Q: What does transition-state theory on rev-vdW-DF2//r2SCAN+rVV10 give for the reaction O-[C3H9Si]* + SiH2(NEt2)2 → O-SiH2(NEt2)* + [C3H9Si]NEt2 (SiH2(NEt2)2 = bis(diethylamino)silane) at a full inhibitor layer of (dimethylamino)trimethylsilane (bound by SiMe3(NMe2) + H* → SiC3H9* + C2H7N; 2.8 per nm²) on non-crystalline SiO₂ with 4.1 surface OH groups per square nanometer (1.45 nm² cell, gas at 10 Pa) (remark: not checked against measurements; a higher saddle may lie on the way; an unconfirmed saddle; one patch of a glass that a learned potential made; the slab has a lower form; with estimated vibrations)?
A: The decadic logarithm of the rate coefficient in s⁻¹ for reaction out of the adsorbed state at 250 °C is -9.5.